Computed values

rev-vdW-DF2 gives Mo_3/ML-WSe2 (ML = monolayer) (lowest-energy structure found, unreacted with the surface) (remark: the same calculation in r2SCAN+rVV10 missed its lab check; rests on an intact structure that is metastable against reacting with the surface; a cluster changed between flat and heaped in this method; the flat form isn't level) an energy required to detach a single atom from the cluster onto the bare surface as an isolated adatom of 3.02 eV.
r2SCAN+rVV10 predicts that an adsorbed copper cluster of 4 atoms on clean InP(110) (lowest-energy structure found, unreacted with the surface) (remark: this method missed its lab check; an atom lies within the surface; may include a change of the surface itself; includes the cost of raising sunken adatoms to the surface; rests on an intact structure that is metastable against reacting with the surface) has an energy required to detach a single atom from the cluster onto the bare surface as an isolated adatom of 0.91 eV.
GGA-PBEsol gives Ir_5/ML-MoTe2 (ML = monolayer) (lowest-energy structure found, unreacted with the surface) (remark: the same calculation in r2SCAN+rVV10 missed its lab check; rests on an intact structure that is metastable against reacting with the surface) an energy required to detach a single atom from the cluster onto the bare surface as an isolated adatom of 1.81 eV and an energy to split into supported clusters of 3 and 2 atoms of 3.61 eV.
GGA-PBEsol gives Au_5 supported on non-terminated Si(100) with a p(2×2) buckled-dimer structure (lowest-energy structure found, unreacted with the surface) (remark: the same calculation in r2SCAN+rVV10 missed its lab check; may include a change of the surface itself; rests on an intact structure that is metastable against reacting with the surface) an energy required to detach a single atom from the cluster onto the bare surface as an isolated adatom of 0.54 eV.
GGA-PBEsol gives a 6-atom Ag cluster on single-layer hexagonal BN (lowest-energy structure found, unreacted with the surface) (remark: the same calculation in r2SCAN+rVV10 missed its lab check; the program warned about an electronic state) an energy required to detach a single atom from the cluster onto the bare surface as an isolated adatom of 2.49 eV.
GGA-PBEsol predicts that Ti_3 on clean β-Mo2N(001) (lowest-energy structure found, unreacted with the surface) (remark: the same calculation in r2SCAN+rVV10 missed its lab check; rests on an intact structure that is metastable against reacting with the surface) has an energy required to detach a single atom from the cluster onto the bare surface as an isolated adatom of 0.66 eV.
RPBE gives an adsorbed tungsten cluster of 6 atoms on clean TiN(100) (lowest-energy structure found, unreacted with the surface) (remark: the same calculation in r2SCAN+rVV10 missed its lab check; a larger cell may hold a lower, longer shape; the program warned about an electronic state) an energy required to detach a single atom from the cluster onto the bare surface as an isolated adatom of 3.02 eV.
GGA-PBEsol gives Ta cluster with 4 atoms on Cu(111) (lowest-energy structure found, unreacted with the surface) (remark: the same calculation in r2SCAN+rVV10 missed its lab check; rests on an intact structure that is metastable against reacting with the surface) an energy required to detach a single atom from the cluster onto the bare surface as an isolated adatom of 3.10 eV.